At the HSE06+D3(BJ)//r2SCAN+rVV10 level, Ru_1 on bare monoclinic WO3(001) (without surface reaction) (remark: the same calculation in r2SCAN+rVV10 missed its lab check) shows a binding energy against the free atom (positive if bound) of 2.90 eV.
At the RPBE level, a single Fe atom adsorbed on Ti(0001) (without surface reaction) (remark: the same calculation in r2SCAN+rVV10 missed its lab check; the slab's magnetism may be an artefact) shows a binding energy against the free atom (positive if bound) of 3.86 eV.
At the PBEsol level, a single Zn adatom on bare rutile TiO2(110) (without surface reaction) (remark: the same calculation in r2SCAN+rVV10 missed its lab check; depends on the slab's thickness) shows a binding energy against the free atom (positive if bound) of 0.25 eV.
At the r2SCAN+rVV10 level, a single Ru atom adsorbed on the H-passivated Si(100)-2×1 surface with one H per dimer atom (including reactions with the surface) (remark: this method missed its lab check; an atom lies within the surface; it reacts with the surface, and a lower structure may well be missing) shows a binding energy against the free atom (positive if bound) of 5.01 eV.
At the rev-vdW-DF2 level, a lone Nb adatom on an octahedrally coordinated (1T) PtSe2 monolayer (including reactions with the surface) (remark: the same calculation in r2SCAN+rVV10 missed its lab check; an atom lies within the surface; includes a reaction with the surface; the program warned about an electronic state) shows a binding energy against the free atom (positive if bound) of 6.54 eV.